Computed values

| compound | space group | case | functional | DOS within ~0.2 eV of E_F [states/eV per atom] |
|---|---|---|---|---|
| SrGaB2O6 | R-3 | (0001)-plane biaxial strain: -0.5% | optB88-vdW | 0.705 |
| ordered Ge0.75Sn0.25 | P3m1 | - | DFT (r2SCAN) | 0.145 |